DFT results

GaB2N2As (space group P3m1) (pressure: 7.5 GPa) was studied in LDA, where its volume equals 9.8 Å^3/atom.

Within PBEsol, Na4BaS2I2 (space group P4/mmm) is found to have a heat of formation of -1.32 eV/atom.

SiGeN2O (space group Cc) (-1% uniaxial strain parallel to [100]) was studied in PBE, where its energy relative to the unstrained structure equals 0.914 meV per atom and its stress along the uniaxial loading direction (positive for tension) equals -1.912 GPa.

B5P2As2Sb (space group Imm2) was studied in r2SCAN, where its electron band mass equals 0.33 m₀.

Within HSE06, a sheet of BiSb3Te6 is found to have a calculated band gap of 1.07 eV.

Within PBEsol, LiBiHf2O6 (space group I-42m) (pressure: 16 GPa) (remark: doubtful) is found to have a direction-averaged hole mass mh (harmonic mean) of 0.922 m₀.

InAl3 (space group P-6m2) was studied in PET-MAD-S 1.6 (machine-learned potential) (remark: without LO-TO splitting), where its highest phonon wavenumber at q = 0 (without LO–TO splitting) equals 315 1/cm.

LaPrZn6Si4 (space group P6/mmm) ((0001)-plane biaxial strain: -2.4%) was studied in PBEsol, where its length of lattice vector a equals 5.329 Å, its c-axis lattice parameter equals 8.225 Å, its theoretical density equals 6.440 g cm⁻³, its avg. NN distance rNN equals 2.647 Å, its smallest first-neighbour distance of zinc equals 2.556 Å and its longest Zn bond length in the first coordination shell equals 2.664 Å.

Ti2Ta3Nb3C4 (space group P3m1) (-1% uniaxial strain parallel to [0001]) was studied in SCAN, where its D(E) averaged from about 0.4 eV below to about 0.4 eV above EF equals 0.515 states/eV per atom.

Within r2SCAN, a 2D sheet of WMo3O12 (both in-plane lattice constants changed by +2%) is found to have an electron band mass of 0.77 m₀.

Within MACE-MPA-0 (machine-learned potential), HfTaVSi6 (space group P2) (remark: without LO-TO splitting) is found to have a highest phonon wavenumber at q = 0 (without LO–TO splitting) of 385 1/cm.

InAsO4 (space group P3121) was studied in PBE+D3(BJ), where its calculated minimum direct band gap equals 2.505 eV.

Within PBEsol, Ga4PSb3 (space group Pmm2) is found to have a heat of formation of -0.16 eV/atom.

Li2InCd (space group Fm-3m) (at 2 GPa) was studied in LDA, where its volume equals 16.2 Å^3/atom.

Within PET-OMat-S (machine-learned potential), Ca2MnCuO6 (space group P4/mmm) is found to have a lowest Γ-point phonon frequency excluding acoustic modes (imaginary reported as negative) of -201.5 1/cm.

Within PBEsol, Ti2CO (space group R-3m) ((11-20)-plane biaxial strain: -2%) is found to have a volume of 9.5 Å^3/atom.

Within PBEsol, Bi2VAsO8 (space group I-4) (+1.6% biaxial strain in the (110) plane, other dimensions held) (remark: doubtful) is found to have an electron band mass of 2.39 m₀.

Within GW (G0W0@PBEsol), SiGe (space group R-3m) is found to have a calculated minimum direct band gap of 1.044 eV.

CuCdS2 (space group P-4m2) was studied in PET-OMat-S (machine-learned potential) (remark: without LO-TO splitting), where its highest phonon wavenumber at q = 0 (without LO–TO splitting) equals 281 1/cm.

As measured, unstrained Cs3Sb2Br9 (trigonal, P-3m1) has an optical gap of 2.3 eV. Within HSE06, trigonal Cs3Sb2Br9 (space group P-3m1) (+2% uniaxial strain along [1-100]) is found to have a calculated minimum direct band gap of 2.595 eV.

Within HSE06@PBE, Cd5ZnS5Se (space group P3m1) is found to have a calculated band gap of 1.67 eV.

As measured, Si (Fd-3m) has a band gap of 1.12 eV (diamond structure). diamond cubic Si was studied in rSCAN, where its calculated band gap equals 0.78 eV.

Within WC, SrZn2Sb2 (space group P-3m1) (remark: doubtful) is found to have a D(E) averaged from about 0.2 eV below to about 0.2 eV above EF of 0.043 states/eV per atom.

Ge3Si3N8 (space group P-6) ((0001)-plane biaxial strain: +2.4%) was studied in PBE, where its energy relative to the unstrained structure equals 18.11 meV per atom and its mean biaxial stress (tension positive) equals 10.31 GPa.